| compound | symmetry | functional | result | observed |
|---|---|---|---|---|
| TbCo2Si2 | I4/mmm | GGA-PBE | density 7.49 g/cm³; energy above competing phases -81 meV/atom; states at Fermi level 0.57 per eV per atom | - |
| antimony pentachloride | C2/m | PBE+D3 | density 2.93 g/cm³ | - |
| Fe₄K₂O₇ | P3̄1m | r2SCAN+U+rVV10 | density 4.30 g/cm³; energy above competing phases -17 meV/atom | - |
| EuHf₂NaO₆ | Cmmm | r²SCAN | density 7.97 g/cm³; energy above competing phases 95 meV/atom; cohesive energy 6.59 eV/atom; states at Fermi level 0.28 per eV per atom | - |
| AgNbSe₂ | P6₃/mmc | r2SCAN+D4 | density 6.92 g/cm³; states at Fermi level 0.159 per eV per atom | - |
| Bi₂Ni₃S₂ | F222 | r²SCAN | density 8.45 g/cm³; energy above competing phases 55 meV/atom; cohesive energy 3.75 eV/atom; states at Fermi level 0.33 per eV per atom | Bi2Ni3S2 (parkerite, Pmc21): density 8.4 g/cm³ |
| LiN₃Zn₄ | Cm | r²SCAN | density 5.87 g/cm³; cohesive energy 2.86 eV/atom; states at Fermi level 0.002 per eV per atom | - |
| BCe₂Os₆ | Fm3̄m | r²SCAN | density 16.93 g/cm³; energy above competing phases 229 meV/atom; cohesive energy 7.02 eV/atom; states at Fermi level 0.66 per eV per atom | - |